First-principles data

amorphous InGaZnO4 (cooled at 270 K/ps), O atom (bonded to 2 In and 1 Ga at 1.84 to 2.22 Å), defect-free, quenched sample 6; LAK on r2SCAN geometries (remark: such values missed their lab check; a learned potential made the glass); ¹⁷O quadrupolar coupling constant C_Q 5.64 MHz
oxidative addition CoCl2(g) + SiH4(g) → CoH(SiH3)Cl2(g); CCSD(T)//ωB97X-D3(BJ) (remark: the same calculation in ωB97M-V missed its lab check on transition metals' reaction enthalpies; a large T1 diagnostic; a species has a lower, rearranged form; a species is a high-lying sextet, not what would really form); enthalpy change of the reaction at 298 K 304.4 kJ/mol
initially bare Si(100), with buckled dimers (p(2×2)), after adsorbing 0.8 HF per nm², reaction HF(g) → HF(surface, split or whole), 1.18 nm² cell; (RPA+rSE)@PBEsol//r2SCAN+rVV10 (remark: r2SCAN+rVV10 missed its lab check on metals); average reaction energy from zero to this coverage -3.11 eV
one Rh atom on free-standing monolayer 1H-MoS2 with two S vacancies, one in each face and as close as they can be, at 4% biaxial tension; rev-vdW-DF2 on r2SCAN+rVV10 geometries (remark: the same calculation in r2SCAN+rVV10 missed its lab check; may not be converged); transition-state energy relative to the isolated atom, for passage through the sheet -4.98 eV; ΔE_TS for passing through the sheet (ref. adatom on pristine sheet) -1.42 eV
substitutional Ti on an Ga site with added H near the amorphous Al2O3/amorphous InGa3Zn2O8 interface, 2.2 Å into the a-InGa3Zn2O8 from interface 1; HISS (remark: one site in one model; not checked against measurements); hydrogen binding energy (positive when bound, relative to the free atom) for a charge-conserving reaction at q = +1 2.72 eV; H binding energy with E_F at the valence band edge of a-InGa3Zn2O8 (free-atom reference, positive = bound) 5.96 eV; E_b(H) at E_F = midgap of a-InGa3Zn2O8 (vs. free H atom, E_b > 0 means bound) 4.05 eV; hydrogen binding energy (positive when bound, relative to the free atom) for E_F at the bottom of the conduction band of amorphous InGa3Zn2O8 2.72 eV
Ru(0001)-p(2×2)-O (θ = 1/4, hcp sites), Cl atom (bonded to 3 Ru of the surface) of reacted TiCl4 (split into Cl3Ti (on O and Ru) and Cl (on Ru)), surface coverage 0.99 nm⁻²; r2SCAN ΔSCF on r2SCAN+rVV10 geometries (remark: its lab check passed, but had no case like this; other products may be lower); Cl 2p3/2 core-electron binding energy (CEBE) from E_F on a scale anchored to one measured line 198.76 eV
OH-terminated amorphous Al2O3 (7.2 OH nm⁻²), Br atom (bonded to Hf, and to Al of the surface) of intact adsorbed HfBr4, surface coverage 0.90 nm⁻²; HSE06 ΔSCF on r2SCAN+rVV10 geometries (remark: not checked against measurements; one small patch, and a learned potential made the glass; the surface is metastable, as it has a lower form; a bond of the surface opens); ΔBE(Br 3d5/2) vs. Br bonded to Hf in HfBr4(g) -2.37 eV
In-Ga-Zn oxide (amorphous, 2:1:1 metal atomic ratio), O atom (bonded to 2 In and 1 Ga at 1.87 to 2.10 Å), defect-free, melt-quenched sample 3; r2SCAN with semicore states (remark: such values missed their lab check; a learned potential made the glass); ¹⁷O quadrupolar coupling constant C_Q 4.14 MHz
amorphous gallium zinc oxide with an atomic Ga:Zn ratio of 1:5, O atom (neighbours Zn at 1.90 Å (which has 4 O), Zn at 1.94 Å (3 O), Zn at 2.01 Å (4 O), Zn at 2.06 Å (3 O); 2.82 Å from the defect) at an O vacancy (charge 0; the missing O was bonded to 4 Zn; nearest metals Zn at 1.5 Å, Zn at 1.7 Å, Zn at 2.0 Å, Zn at 2.1 Å and Zn at 2.8 Å); r²SCAN (remark: not checked against measurements; a learned potential made the glass; with the core hole its sign may differ); O 1s XPS binding energy shift (initial-state approximation) referenced to the mean of all O sites in the defect-free film 0.04 eV; initial-state O 1s core-level binding energy shift relative to the same atom in the defect-free structure 0.23 eV
N_Sc in Al3Sc(111) (Al/Sc-terminated, site depth 0.2 Å), optimized geometry has N off its nominal site; rev-vdW-DF2 (remark: this method missed its lab check on pure metals; run without spin, though it may be magnetic; metastable, as a structure with a displaced host atom lies lower); E_form(N_Sc) with respect to NH3(g) − 3/2 H2(g) and solid Sc 1.85 eV; energy change on moving the impurity to this site from an equivalent site 4.9 Å below the surface -0.38 eV
amorphous indium zinc oxide with an atomic In:Zn ratio of 1:5, H atom (neighbours Zn at 1.64 Å (which has 4 O), Zn at 1.78 Å (3 O); nearest O at 2.18 and 2.37 Å) with the most spin in its sphere at interstitial H (charge 0; as H on metal; nearest metals Zn at 1.6 Å, Zn at 1.8 Å, In at 2.7 Å, Zn at 2.9 Å and Zn at 2.9 Å); LAK on r2SCAN geometries (remark: a learned potential made the glass; the structure isn't a minimum in HSE06; this form is never the stable one in HSE06); A_iso(¹H) 636 MHz; weakest principal hyperfine coupling to the hydrogen-1 nucleus 633 MHz; A_mid(¹H) (hyperfine principal value of intermediate magnitude) 636 MHz; ¹H A-tensor principal value (largest by absolute value) 637 MHz
amorphous In-Ga-Zn oxide (In:Ga:Zn = 1:2:1), O atom (bonded to 2 Ga and 1 Zn; 2.70 Å from the defect) at an O vacancy (charge +2; the missing O was bonded to 1 In and 2 Ga; nearest metals In at 1.8 Å, Ga at 2.1 Å, Ga at 2.9 Å, Zn at 3.2 Å and Ga at 3.3 Å); r²SCAN (remark: such values missed their lab check; a learned potential made the glass); ¹⁷O quadrupolar coupling constant C_Q 5.34 MHz; electric-field-gradient (EFG) asymmetry η 0.50
the gas-phase reaction HF + SiCl(OSiH3)3 → HCl + SiF(OSiH3)3, second reactant: a molecular model of a chloride; surface modeled: silica; transition-state theory with Eckart tunneling on PBE0-D3(BJ)//ωB97X-D3(BJ) (remark: not checked against measurements); log₁₀ of the rate coefficient in cm³ molecule⁻¹ s⁻¹ at 100 °C in the high-pressure limit -30.0; log₁₀ of the rate coefficient in cm³ molecule⁻¹ s⁻¹ at 200 °C in the high-pressure limit -26.7; log₁₀ of the rate coefficient in cm³ molecule⁻¹ s⁻¹ at 300 °C in the high-pressure limit -24.4; log₁₀ of the rate coefficient in cm³ molecule⁻¹ s⁻¹ at 400 °C in the high-pressure limit -22.8
sandwich of non-crystalline ZrO2 between TiN(001) slabs (oxygen content raised by 5.2 atoms per nm²), Ti atom (bonded to 2 O at 1.86 to 2.00 Å and 5 N at 2.10 to 2.42 Å; bonded to the added O; in the electrode's outer plane) at interstitial O (1.9 Å into the amorphous ZrO2 from the electrode's outer plane) in a stack; r²SCAN (remark: one small model of the interface; includes a wider rearrangement of the stack); Bader charge on Ti in the ground state 2.11 e
substitutional nitrogen impurity (N_O) in amorphous In2O3, E_F − E_CBM = 0, vs. ½N2 and ½O2; HSE06 (relaxed in HSE06) (remark: a learned potential made the glass; not checked against measurements, and a related check on crystals missed); standard deviation of the site-dependent formation energy for the charge state q = +1 0.45 eV; standard deviation of the site-dependent formation energy for the charge state q = 0 0.27 eV; standard deviation of the site-dependent formation energy for the charge state q = -1 0.25 eV
adlayer of acac on Ni/Si-terminated NiSi(010) (axes b < a < c), 1.73 nm² cell, acac: acetylacetonate; r2SCAN+rVV10//rev-vdW-DF2 (remark: not checked against measurements; a forced packing, past saturation); adsorbate formation energy, averaged over all adsorbates at 4.0/nm², with respect to CH4(g), H2O(g) and H2(g) 4.43 eV; adsorbate formation energy, averaged over all adsorbates at 4.6/nm², with respect to CH4(g), H2O(g) and H2(g) 4.88 eV
the gas-phase reaction HfCl4 + SiH3OH → Hf(OSiH3)Cl3 + HCl, second reactant: a molecular model of a lone silanol, in its smallest model; surface modeled: silica; ωB97X-D3(BJ); activation entropy at 298 K and 1 bar relative to the separated reactants on the singlet surface -158.4 J/(mol K); ZPE contribution to ΔH‡ relative to the separated reactants on the singlet surface -7.8 kJ/mol
Si0.5Ge0.5(100)-(2×1), with one Cl on each dimer atom, reaction AsH3 → AsH2* + H*, 1.22 nm² cell, gas at 10 Pa; transition-state theory on r2SCAN+rVV10 (remark: this method missed its lab check on sticking probabilities; one random arrangement of the alloy; the product can fall back, so it assumes a further step that takes 1 s; with estimated vibrations); lg(r_net / s⁻¹) per site, competing pathways excluded, T = 150 °C -16.4; lg(r_net / s⁻¹) per site, competing pathways excluded, T = 250 °C -15.1; lg(r_net / s⁻¹) per site, competing pathways excluded, T = 350 °C -14.8; lg(r_net / s⁻¹) per site, competing pathways excluded, T = 450 °C -14.5
monoclinic ZrO2 in P21/c, C on Zr's site, neutral, C relaxed off the site, like an interstitial beside a vacancy, averaged over directions; r2SCAN + T-matrix and Boltzmann transport (remark: this method missed its lab check; the host's anharmonic force constants fit less well than usual); n_defect for a 10% reduction in κ_L at room temperature 2.9e+19 cm⁻³; n_defect for a 50% reduction in κ_L at room temperature 4.3e+20 cm⁻³
an O vacancy near the interface of Al2O3 on GaN(0001), 0.8 Å into the amorphous Al2O3 from interface 1, the Ga face, (0001), of GaN against Al2O3, at a site bonded to 2 Al + 1 Ga; HSE06 (remark: one site in one model; a lower structure may be missing; this method missed its lab check); E_t − E_v (+2/0), GaN 2.05 eV; CTL (+2/0) depth below the GaN CBM 1.16 eV; +2/0 CTL referenced to the VBM of amorphous Al2O3 2.56 eV; E_C − E_t (+2/0, a-Al2O3) 2.88 eV
wurtzite AlN with Be on 4.17% of the cation sites and O on 4.17% of the anion sites, stress-free, one quasi-random Al46Be2N46O2 cell, single domain; r²SCAN (remark: the same calculation in r2SCAN+rVV10 missed its lab check); piezoelectric charge constant d33 5.0 pm/V; piezoelectric charge constant d31 -2.0 pm/V; piezoelectric charge constant d15 -2.2 pm/V; effective piezoelectric coefficient d33,f of a clamped film along c 3.92 pm/V
pristine Mo(110), ordered monolayer of the carboxylic acid C13H23F3O2 (R-COOH → RCOO* + ½ H2, R = 12,12,12-trifluorododecyl); rev-vdW-DF2 (remark: not checked against measurements; a small difference, which magnifies errors; at one density or more, a carboxylate has bent over, and binds through its carbon too); ΔE_rxn per additional molecule for a coverage change from 3.58 to 4.09 nm⁻² (exothermic if negative) -2.7 eV; ΔE_rxn per additional molecule for a coverage change from 4.09 to 4.77 nm⁻² (exothermic if negative) -2.9 eV
SiO2 (amorphous, dried, strained and exposed Si, free OH: 1.4/nm²), C atom (in C3H6O; bonded to 3 H and C; 0.3 Å above the adsorbate-free surface's top heavy atom) of reacted acetone (inserted into a surface Si-O bond), surface coverage 0.69 nm⁻²; r2SCAN ΔSCF on r2SCAN+rVV10 geometries (remark: its lab check passed, but had no case like this; one small patch, and a learned potential made the glass; the surface is metastable, as it has a lower form; other products may be lower); C 1s binding energy (referenced to the vacuum level of the adsorbate-free surface, calibrated to one measured line) 290.17 eV
tungsten in Im-3m, vacancy-trapped boron, B coordinated by 5 W; r²SCAN; minimum B-W distance 2.36 Å; off-center displacement of B from the vacancy at the nearest ideal W site 0.77 Å